Simulation summary

amorphous In-Zn-O with In:Zn = 5:1, In atom (bonded to 4 O; 3.56 Å from the defect) at an O vacancy holding two H (charge +2; as one H on metal and a hydroxyl; the missing O was bonded to 2 In and 1 Zn; nearest metals Zn at 1.8 Å, In at 2.2 Å, In at 2.5 Å, In at 3.4 Å and In at 3.4 Å) by r²SCAN (remark: such values missed their lab check, which had only other elements; a learned potential made the glass) => quadrupole coupling constant C_Q of ¹¹⁵In -406 MHz, quadrupole asymmetry parameter η 0.70
amorphous In-Zn-O with In:Zn = 2:1, In atom (bonded to 6 O; 2.71 Å from the defect) at interstitial H (charge +1; as a hydroxyl; nearest metals In at 2.7 Å, In at 2.8 Å, Zn at 2.8 Å, In at 2.9 Å and In at 3.1 Å) by LAK on r2SCAN geometries (remark: such values missed their lab check, which had only other elements; a learned potential made the glass) => quadrupole coupling constant C_Q of ¹¹⁵In -256 MHz
a-In2O3, In atom (bonded to 6 O; 2.72 Å from the defect) at interstitial H (charge -1; as a hydroxyl; nearest metals In at 2.5 Å, In at 2.7 Å, In at 2.9 Å, In at 2.9 Å and In at 3.1 Å) by LAK on r2SCAN geometries (remark: such values missed their lab check, which had only other elements; a learned potential made the glass; the structure isn't a minimum in HSE06; it may ionize in a larger cell; metals trap two of the electrons, and in HSE06 such forms are almost never as stable as charge +1) => quadrupole coupling constant C_Q of ¹¹⁵In -207 MHz
amorphous In-Ga-O with In:Ga = 1:1, In atom (bonded to 5 O; to 6 O without the defect; 1.96 Å from the defect) at an O vacancy (charge +2; the missing O was bonded to 3 In and 1 Ga; nearest metals In at 2.0 Å, In at 2.1 Å, Ga at 2.3 Å, In at 2.5 Å and Ga at 3.3 Å) by LAK on r2SCAN geometries (remark: such values missed their lab check, which had only other elements; a learned potential made the glass) => quadrupole coupling constant C_Q of ¹¹⁵In 301 MHz
amorphous In-Ga-O with In:Ga = 2:1, In atom (bonded to 5 O; 3.70 Å from the defect) at interstitial H (charge -1; as a hydroxyl; nearest metals Ga at 2.5 Å, In at 2.6 Å, In at 2.7 Å, Ga at 2.8 Å and In at 3.5 Å) by LAK on r2SCAN geometries (remark: such values missed their lab check, which had only other elements; a learned potential made the glass; it may ionize in a larger cell; metals trap two of the electrons, and in HSE06 such forms are almost never as stable as charge +1) => quadrupole coupling constant C_Q of ¹¹⁵In -363 MHz
amorphous oxide with a metal composition of In:Ga:Zn = 3:1:1, In atom (with a share of the trapped electrons; neighbours O at 2.13, 2.13, 2.28 and 2.31 Å; nearest metal In at 2.91 Å; 1.91 Å from the defect) at an O vacancy with one H 3.4 Å away (charge -1; as H on metal; the missing O was bonded to 2 In, 1 Ga and 1 Zn; the metals nearest to the vacant site are In at 1.9 Å, In at 1.9 Å, In at 2.5 Å, Zn at 2.5 Å and Ga at 3.3 Å) by r²SCAN (remark: such values missed their lab check, which had only other elements; a learned potential made the glass; metals trap two of the electrons, and in HSE06 such forms are almost never as stable as charge +1) => quadrupole coupling constant C_Q of ¹¹⁵In -317 MHz, quadrupole asymmetry parameter η 0.55
amorphous oxide with a metal composition of In:Ga:Zn = 4:1:1, In atom (bonded to 5 O at 2.03 to 2.47 Å), defect-free quenched configuration #6 by HSE06 on r2SCAN geometries (remark: such values missed their lab check, which had only other elements; a learned potential made the glass) => quadrupole coupling constant C_Q of ¹¹⁵In -425 MHz
amorphous In-Ga-Zn oxide (In:Ga:Zn = 2:3:1), In atom (bonded to 5 O at 2.04 to 2.43 Å), defect-free, quenched sample 5 by HSE06 on r2SCAN geometries (remark: such values missed their lab check, which had only other elements; a learned potential made the glass) => quadrupole coupling constant C_Q of ¹¹⁵In 258 MHz
amorphous In-Ga oxide (In:Ga = 3:1), In atom (bonded to 6 O; 3.75 Å from the defect) at an O vacancy holding one H (charge +1; as H on metal; the missing O was bonded to 4 In; nearest metals In at 2.0 Å, In at 2.2 Å, In at 2.4 Å, In at 2.6 Å and In at 3.3 Å) by HSE06 on r2SCAN geometries (remark: such values missed their lab check, which had only other elements; a learned potential made the glass) => quadrupole coupling constant C_Q of ¹¹⁵In 189 MHz
amorphous oxide with a metal composition of In:Ga:Zn = 3:1:2, In atom (bonded to 5 O and 1 H; to 6 O without the defect; 2.04 Å from the defect) at an O vacancy holding one H (charge +1; as H on metal; the missing O was bonded to 1 In and 2 Zn; nearest metals Zn at 1.9 Å, Zn at 2.0 Å, In at 2.1 Å, In at 3.3 Å and Ga at 3.4 Å) by LAK on r2SCAN geometries (remark: such values missed their lab check, which had only other elements; a learned potential made the glass; the sign means little, as η is near 1) => quadrupole coupling constant C_Q of ¹¹⁵In 48 MHz
amorphous In-Zn-O with In:Zn = 1:2, In atom (bonded to 5 O; 3.26 Å from the defect) at an O vacancy holding one H (charge +1; as H on metal; the missing O was bonded to 1 In and 3 Zn; nearest metals Zn at 1.7 Å, In at 1.9 Å, Zn at 2.2 Å, Zn at 2.7 Å and In at 3.3 Å) by HSE06 on r2SCAN geometries (remark: such values missed their lab check, which had only other elements; a learned potential made the glass) => quadrupole coupling constant C_Q of ¹¹⁵In 297 MHz
amorphous In-Ga-O with In:Ga = 1:2, In atom (bonded to 5 O; 3.12 Å from the defect) at an O vacancy holding one H (charge +1; as H on metal; the missing O was bonded to 2 In and 1 Ga; nearest metals Ga at 1.9 Å, In at 2.7 Å, Ga at 3.0 Å, Ga at 3.2 Å and In at 3.2 Å) by HSE06 on r2SCAN geometries (remark: such values missed their lab check, which had only other elements; a learned potential made the glass) => quadrupole coupling constant C_Q of ¹¹⁵In 208 MHz
amorphous In-Ga-Zn oxide (In:Ga:Zn = 1:2:1), In atom (bonded to 6 O at 2.16 to 2.50 Å), defect-free, quenched sample 7 by r²SCAN (remark: such values missed their lab check, which had only other elements; a learned potential made the glass) => quadrupole coupling constant C_Q of ¹¹⁵In 124 MHz, quadrupole asymmetry parameter η 0.38